| formula | space group | system | method | remark | result |
|---|---|---|---|---|---|
| Ca atom inserted into amorphous La2Si2O7 | - | charge +2, mean over cells | PBEsol on r²SCAN geometries | not checked against measurements; a learned potential made the glass | barrier for 10 Å migration out of its deepest site 2.07 eV |
| elemental silicon | - | point defect Cd_Si, net spin 2 μB at charge 0 and 1 μB at charge -1 | HSE06 hybrid DFT | the spin is unsure; the carrier changes its orbital on the way; such barriers missed their lab check, and real ones can be far lower | Marcus barrier for electron capture in charge state 0 0.59 eV; Marcus hole-capture barrier, q = -1 0.26 eV |
| gaseous HfF4(NHMe2) | - | name: (dimethylamine)tetrafluorohafnium | G0W0@ωB97X-D3(BJ)//ωB97X-D3(BJ) | not checked against measurements | ionisation energy of occupied level 13, counted from the highest, degenerate levels grouped 22.4 eV; ionisation energy of occupied level 14, counted from the highest, degenerate levels grouped 24.2 eV; ionisation energy of occupied level 15, counted from the highest, degenerate levels grouped 29.9 eV; ionisation energy of occupied level 16, counted from the highest, degenerate levels grouped 35.2 eV; ionisation energy of occupied level 17, counted from the highest, degenerate levels grouped 35.9 eV |
| surface-fluorinated wurtzite ZnO(10-10), θ(F) = 11.9 nm⁻² | - | ligand transfer F* + AlCl(CH3)2 → CH3* + AlFCl(CH3), which hands CH3 to a top Zn atom (originally bonded to 4 F and 1 O), 1.34 nm² cell | rev-vdW-DF2//r²SCAN+rVV10 | not checked against measurements; the surface is metastable, as it has a lower form | energy of the lowest-energy bound state located relative to the separated reactants -2.42 eV; energy change from the most tightly bound state found to the separated products 2.00 eV |
| tetragonal (P42/nmc) Hf0.5Zr0.5O2 with Al on 6.25% of the cation sites, Ti on 3.12% of the cation sites and compensating vacancies on 1.56% of the O sites | - | stress-free, one quasi-random Zr15Hf14Al2TiO63 cell | r²SCAN+rVV10 | not checked against measurements; the tetragonal cell is distorted, and is tetragonal only on average | VRH bulk modulus 200 GPa; VRH shear modulus 74 GPa |
| monoclinic HfO2 | P21/c | Al on Hf's site next to Si on Hf's site, charge 0, spin 1/2, about C1 symmetry, nucleus: Si with 4 O at 1.64 to 1.66 Å, part of the defect, 2.87 Å from the atom with the most spin | HSE06 hybrid DFT | a lower, rearranged state exists; the isotropic part lacks core polarization | ²⁹Si principal hyperfine coupling constant (smallest in magnitude) 16.5 MHz; ²⁹Si principal hyperfine coupling constant (intermediate in magnitude) 18.0 MHz; ²⁹Si principal hyperfine coupling constant of largest magnitude 18.8 MHz |
| a free-standing (101) film of 4 cation layers cut from anatase (I41/amd) TiO2 | - | 2×1 cell, with 1 × (O replaced by 2 Cl) on each face per 39 Å² cell | r²SCAN+rVV10 | the same calculation in HSE06 missed its lab check; the k-mesh can miss a band edge | ionisation potential from the bulk valence band maximum averaged over the two faces 8.79 eV |
| gaseous InH2(NH3) | - | name: amminedihydridoindium | G0W0@ωB97X-D3(BJ)//ωB97X-D3(BJ) | not checked against measurements | ionisation energy of occupied level 1, counted from the highest, degenerate levels grouped 6.6 eV; ionisation energy of occupied level 2, counted from the highest, degenerate levels grouped 9.4 eV; ionisation energy of occupied level 3, counted from the highest, degenerate levels grouped 10.0 eV; ionisation energy of occupied level 4, counted from the highest, degenerate levels grouped 11.3 eV; ionisation energy of occupied level 5, counted from the highest, degenerate levels grouped 11.7 eV; ionisation energy of occupied level 6, counted from the highest, degenerate levels grouped 14.0 eV |
| amorphous oxide of Ga and Zn in the atomic ratio 5:1 | - | O atom (neighbours Ga at 1.84 Å (which has 4 O), Ga at 1.87 Å (4 O), Ga at 1.88 Å (5 O); 1.93 Å from the defect) at an O vacancy (charge +2; the missing O was bonded to 3 Ga; nearest metals Ga at 2.0 Å, Ga at 2.1 Å, Ga at 2.7 Å, Ga at 2.9 Å and Ga at 3.3 Å) | r2SCAN meta-GGA | not checked against measurements; a learned potential made the glass; includes a lasting rearrangement of the glass; without the cell's charged background, about 0.2 eV higher per unit of positive charge; with the core hole its sign may differ | initial-state ΔBE(O 1s) vs. the O mean in the defect-free film 0.44 eV; defect-induced initial-state shift in the O 1s binding energy of the same atom 0.60 eV |
| gas-phase dissociative ionization e⁻ + SnCl3(NMe2) → SnCl3 + NMe2⁺ (rearranged) + 2 e⁻ | - | - | PBE0-D3(BJ)//ωB97X-D3(BJ) | not checked against measurements | thermodynamic threshold energy at 0 K 8.21 eV |
| gaseous CH2(SiMe3)2 | - | name: bis(trimethylsilyl)methane | binary-encounter-Bethe (BEB) theory on G0W0 levels//ωB97X-D3(BJ) | not checked against measurements | Maxwellian electron-impact ionization rate coefficient at T_e = 2 eV 6.1e-16 m³/s; Maxwellian electron-impact ionization rate coefficient at T_e = 3 eV 5.6e-15 m³/s; Maxwellian electron-impact ionization rate coefficient at T_e = 5 eV 3.9e-14 m³/s; Maxwellian electron-impact ionization rate coefficient at T_e = 10 eV 2.1e-13 m³/s |
| a-Ta3N5 | - | reaction Ta-N + H2 → Ta-H + H-N of one molecule with one Ta-N bond, at one 2.18 Å bond picked as typical, with the attacked Ta bonded to 6 N, and the leaving N to 3 Ta at angles of 92° and 95° to the bond | r²SCAN+rVV10 | barely checked against measurements; a learned potential made the glass; probably about 0.2 eV too low, to judge by coupled cluster on molecules; the search is unsure in glasses with a metal; includes the molecule's move from another atom, where it may react more easily; the attacked bond doesn't fully break | activation barrier ΔE‡ referenced to the molecule's most stable precursor state at the bond 0.59 eV |
| β-Si3N4(0001) (6.0 OH/nm², 6.0 NH/nm²) | - | C atom (in C12H33N4Zr; bonded to 2 H, N and C; C-N 1.45 Å, C-C 1.52 Å; one of 3 alike) of reacted Zr(NEtMe)4 (turned into C12H33N4Zr (with H from the slab, on O)), coverage 0.67 per nm² | HSE06 ΔSCF on r²SCAN+rVV10 geometries | its lab check passed, but had no case like this; the surface is metastable, as it has a lower form; other products may be lower | C 1s binding energy (referenced to the vacuum level of the adsorbate-free surface, calibrated to one measured line) 290.63 eV |
| amorphous oxide of In and Ga in the atomic ratio 1:5 | - | O atom (bonded to 1 In and 2 Ga; 2.86 Å from the defect) at an O vacancy with one H 2.8 Å away (charge -1; as H on metal; the missing O was bonded to 3 Ga; the metals nearest to the vacant site are Ga at 1.5 Å, Ga at 1.7 Å, Ga at 2.2 Å, Ga at 3.2 Å and Ga at 3.3 Å) | r2SCAN meta-GGA | such values missed their lab check; a learned potential made the glass; metals trap two of the electrons, and in HSE06 such forms are almost never as stable as charge +1 | oxygen-17 quadrupolar coupling C_Q 5.27 MHz; EFG tensor asymmetry 0.54 |
| vapor-phase conversion of WH2F4 and AlH3 into WH3F3 and AlH2F by exchange of ligands | - | - | ωB97X-D3(BJ) | - | entropy of reaction at 298 K and 1 bar 27.8 J/(mol K); zero-point energy correction to the reaction enthalpy 2.4 kJ/mol |
| low-cristobalite SiO2(101) (single-silanol coverage: 4.9 nm⁻²) | - | loss peak (mostly the O-H stretch of hydrogen-bonded OH2 bonded to Mg) in the infrared difference spectrum (after less before, reacting groups only, field normal to the surface, 20 cm-1 line width) of the step Mg-O-H* + Hf(NMe2)4 → Mg-O-Hf(NMe2)3* + HNMe2 (earlier: MgCp2 binds at O-H and loses Cp as CpH, then H2O replaces the grafted group's Cp with OH, releasing CpH), 1.6 nm² cell | r²SCAN+rVV10 | not checked against measurements; other bonds also changed, which the equation doesn't show; the product may have lower forms | magnitude of the negative IR difference peak per cell, as the intensity of one line of equal height 200 km/mol |
| Ru(0001), with a full layer of H in fcc hollows | - | C atom (in C16H41HfN4, which has no bond to the surface; bonded to 3 H and C; one of 8 alike) of reacted Hf(NEt2)4 (turned into C16H41HfN4 (with H from the slab, with no bond to the surface)), coverage 0.63 per nm² | PBEsol ΔSCF on r²SCAN+rVV10 geometries | not checked against measurements; other products may be lower; the hole is probably overscreened in this small cell | core-level C 1s binding-energy shift (relative to C bonded to 3 H and C in gaseous Hf(NEt2)4, after adding the adsorbate-free surface's work function) 0.21 eV |
| bare (-111) surface of monoclinic ZrO2 | - | reaction Zr* + 4 CH3SH(g) → Zr vacancy holding 4 H + Zr(SCH3)4(g) at a top Zr atom (originally bonded to 6 O), 1.33 nm² cell | rev-vdW-DF2//r²SCAN+rVV10 | r2SCAN+rVV10 missed its lab check on which materials etch | overall reaction energy per atom removed 1.14 eV |
| Ni(acac)2 adsorbed on Ni/Si-terminated NiSi(010) (axes b < a < c) | - | acac: acetylacetonate | rev-vdW-DF2 | - | shortest Ni–Si bond length between adsorbate and surface 2.28 Å; nearest-neighbor distance from adsorbate Ni to surface Ni 2.57 Å; shortest O–Si bond length between adsorbate and surface 1.69 Å; shortest O–Ni bond length between adsorbate and surface 2.00 Å; shortest C–Si bond length between adsorbate and surface 2.01 Å; shortest C–Ni bond length between adsorbate and surface 2.21 Å |
| amorphous In-Zn oxide (In:Zn = 1:3) | - | In atom (with a share of the trapped electrons; neighbours O at 2.19, 2.21, 2.24 and 2.36 Å; H at 2.32 Å; nearest metal In at 2.88 Å; 2.06 Å from the defect) at an O vacancy holding one H (charge -1; as H on metal; the missing O was bonded to 2 In and 1 Zn; nearest metals Zn at 1.9 Å, In at 2.1 Å, In at 2.2 Å, Zn at 2.6 Å and Zn at 2.9 Å) | LAK ΔSCF on r²SCAN geometries | not checked against measurements; a learned potential made the glass; it may ionize in a larger cell; metals trap two of the electrons, and in HSE06 such forms are almost never as stable as charge +1; without the cell's charged background, about 0.2 eV higher per unit of positive charge | XPS chemical shift ΔE_b of the In 3d level relative to its mean in the defect-free film -0.32 eV |
| BH2(ads) → BH(ads) + H(ads) on the Rh(100) surface | - | - | harmonic transition-state theory on optB88-vdW//rev-vdW-DF2 | the same calculation in rev-vdW-DF2 missed its lab check on barriers | decadic logarithm of the forward rate coefficient in s⁻¹ at 200 °C 12.3; decadic logarithm of the forward rate coefficient in s⁻¹ at 300 °C 12.6; decadic logarithm of the forward rate coefficient in s⁻¹ at 400 °C 12.7; base-10 logarithm of the per-site reverse rate constant in s⁻¹ at 300 °C and unit coverages 10.2 |
| monoclinic ZrO2 | P21/c | Hf on Zr's site next to Y on Zr's site, charge +1, spin 1, about C1 symmetry, nucleus: O with 2 Zr at 2.01 to 2.14 Å and 1 Y at 2.17 Å, 2.83 Å from the atom with the most spin | r²SCAN on HSE06 geometries | in a test radical the isotropic part was over 25% off the all-electron value | ¹⁷O isotropic hyperfine coupling constant -5.21 MHz; electron–nuclear dipolar coupling constant T for ¹⁷O (A∥ = A_iso + 2T) -4.14 MHz |
| solution-phase equilibrium H2PO4⁻ + [VO(H2O)5]²⁺ ⇌ [VO(H2PO4)(H2O)4]⁺ + H2O (solvent: water) | - | ligand, in any protonation state: phosphate | r²SCAN-D4/SMD//B3LYP-D4 with 12 explicit outer waters | the same calculation in ωB97M-V/SMD missed its lab check; the method's mean absolute error on like measurements is 2.9 log units; a structure keeps a stray imaginary mode | log10 K_assoc at T = 25 °C 1.9 |
| W(110), with half a layer of O in threefold hollows (2×1) | - | reaction Ti(NMe2)4 → Ti(NMe2)3* + NMe2* (dissociative adsorption), 1.13 nm² cell | rev-vdW-DF2//r²SCAN+rVV10 | not checked against measurements | adsorption energy before reaction (negative if bound) -1.46 eV; energy of the product relative to the separated reactants -2.17 eV; best-site reaction energy, separated reactants to product (best of the sites found) -2.76 eV |